DFT results

With ωB97M-V//ωB97X-D3(BJ), we obtain for the gas-phase addition WO2Cl2 + HBr → WO(OH)BrCl2 (remark: not checked against measurements) a ΔHr(T = 298 K) of -35.0 kJ/mol, a reaction Gibbs energy ΔrG at 100 °C and 1 bar of 15.0 kJ/mol, a reaction Gibbs energy ΔrG at 200 °C and 1 bar of 28.7 kJ/mol, a reaction Gibbs energy ΔrG at 300 °C and 1 bar of 42.4 kJ/mol and a reaction Gibbs energy ΔrG at 400 °C and 1 bar of 55.9 kJ/mol.
Calculations on wurtzite AlN alloyed with Li and Si at 8.33% and 16.7% of the cation sites, respectively (zero stress, one Al36Si8Li4N48 SQS supercell, coherent switching path through the planar layered-hexagonal structure) with HSE06 on r²SCAN+rVV10 geometries yield a calculated electronic band gap (at the transition state) of 3.80 eV.
With ωB97M-V//ωB97X-D3(BJ), we obtain for the gas-phase oxidative addition WCp2 + H2 → WH2Cp2 (remark: this method missed its lab check on transition metals' reaction enthalpies; strong spin-orbit coupling is left out) a reaction Gibbs energy ΔrG at 400 °C and 1 bar of -71.2 kJ/mol.
With r2SCAN, we obtain for a freestanding [100]-oriented nanowire, 1.24 nm in diameter, of tantalum arsenide (TaAs) (space group I4_1md) (periodic Ta12As12 cell of 24 atoms, current parallel to the wire, at 300 K) (remark: not checked against measurements; partly reconstructed from the ideal cut; magnetic here, unlike the bulk, perhaps spuriously; another spin state competes; another spin state is nearly tied, and may conduct very differently) a conductance in the ballistic limit of 2.14 G₀, an area-specific ballistic conductance G_bal/A of 0.137 ×10¹⁵ S/m², a ratio of ballistic conductance per cross-sectional area to that of the bulk of 3.36, a σ/σ_bulk (same constant τ) of 1.14 and a majority-spin fraction of the ballistic conductance of 46 %.
With HSE06, we obtain for substitutional Cu (Cu_Ge) in diamond-cubic germanium (space group Fd-3m) (at the measured lattice, charge 0, spin 1/2, about Cs symmetry, nucleus: Ge with 1 Cu at 2.36 Å and 3 Ge at 2.43 to 2.48 Å, 2.36 Å from the atom with the most spin, mean of 2 alike) (remark: probably depends on the cell's size; sensitive to the k-mesh; rough, as it's sensitive to the k-mesh; the isotropic part lacks core polarization) a ⁷³Ge Fermi contact hyperfine interaction of -43.3 MHz and a b(⁷³Ge) (hyperfine tensor with A∥ = a + 2b) of -7.96 MHz.
Calculations on an O atom (bonded to 1 In and 2 Ga at 1.85 to 2.16 Å) in amorphous In-Ga mixed oxide with a molar In-to-Ga ratio of 1:5 (no defects, quench #4) with r²SCAN with semicore states (remark: such values missed their lab check; a learned potential made the glass) yield an electric quadrupole coupling constant C_Q of the O-17 nucleus of 5.90 MHz.
With ωB97M-V/SMD//B3LYP-D4, we obtain for the aqueous cleavage of the Si-H bond of Si(OSiH3)2(SiH3)-H (a cluster model of silicon's native oxide) by HF with H3O⁺ (3 additional explicit water molecules, 1 M preassociated etchant, associative pathway) (remark: this method missed its lab check) a reactant-complex free energy at 25 °C, referenced to the free reactants of 40.0 kJ/mol, a Gibbs free energy of the first transition state (Si-F bond formation and 2 H transfers) relative to the separated reactants at 25 °C of 67.0 kJ/mol, a free energy ΔG of the reaction intermediate referenced to infinitely separated reactants (adduct, 25 °C) of 60.6 kJ/mol, a ΔG(TS2, Si–H cleavage + H transfer) vs. separated reactants at 25 °C of 83.4 kJ/mol and a G_rel of the product complex (25 °C, reference: infinitely separated reactants) of -83.5 kJ/mol.
Calculations on an additional O atom in a-VN (begun with parallel moments, in one cell, at the highest saddle of the easiest endless path, with nearby atoms V 1.93, V 1.98, V 2.00 Å away, without zero-point energy) with RPBE on rescaled PBEsol geometries (remark: not checked against measurements; the magnetic state may change with the impurity at a site; the glass itself settled at a site, which makes this unsure; a most stable site has a host atom moved to another place, and a lower one may have been missed; for H in metallic glasses such barriers are mostly above the measured ones; a learned potential made the glass) yield an Ea for diffusion of 2.08 eV.
With r2SCAN, we obtain for the recoil ejection of Mo from the surface of (2×1) O overlayer of 0.5 ML coverage on Mo(110), O in threefold hollows (outward normal kick, Mo site with 10 Mo-Mo and 2 Mo-O bonds to the surface, 1.12 Å down from the uppermost atom, 1.12 nm² surface cell at 0 K) a mean length of its Mo–Mo bonds with the surface prior to the kick of 2.90 Å, a mean d_Mo-O to the surface prior to the kick of 2.06 Å, a q(Mo) of the kicked atom (Bader partitioning, before recoil) of 0.55 e, an average net atomic charge (Bader) per Mo atom bonded to it before the recoil is applied of 0.27 e and an average net atomic charge (Bader) per O atom bonded to it before the recoil is applied of -0.99 e.
Calculations on a Zn atom (bonded to 4 O; 3.90 Å from the defect) at an O vacancy with one H 2.3 Å away (charge -1; as H on metal; the missing O was bonded to 1 Ga and 3 Zn; the metals nearest to the vacant site are Ga at 1.5 Å, Zn at 1.7 Å, Zn at 1.7 Å, Zn at 2.6 Å and In at 3.4 Å) in amorphous In-Ga-Zn oxide (In:Ga:Zn = 1:3:6) with r2SCAN (remark: not checked against measurements; a learned potential made the glass; metals trap two of the electrons, and in HSE06 such forms are almost never as stable as charge +1; without the cell's charged background, about 0.2 eV higher per unit of positive charge; with the core hole its sign may differ) yield a Zn 1s binding energy shift in the initial-state approximation, relative to the Zn mean in the pristine film of 0.01 eV and a defect-induced initial-state shift in the Zn 1s binding energy of the same atom of 0.00 eV.
With LAK on r²SCAN geometries, we obtain for a Ga atom (bonded to 5 O; 3.99 Å from the defect) at interstitial H (charge -1; as H on metal; nearest metals Ga at 1.7 Å, Zn at 1.7 Å, Ga at 3.0 Å, Ga at 3.1 Å and Ga at 3.2 Å) in amorphous Ga-Zn oxide (Ga:Zn = 5:1) (remark: such values missed their lab check; a learned potential made the glass; usually not the lowest form at this charge; includes a lasting rearrangement of the glass) a ⁷¹Ga C_Q of 15.0 MHz.
Calculations on a Mn substitutional on Sr (Mn_Sr) in tausonite (strontium titanate) (Δμi = 0 for all elements, relative to the elemental phases) with r²SCAN with HSE06 band edges (remark: not checked against measurements) yield a defect formation energy E^f for a mid-gap Fermi level of 3.58 eV and an equilibrium charge state for a mid-gap Fermi level of 1 e.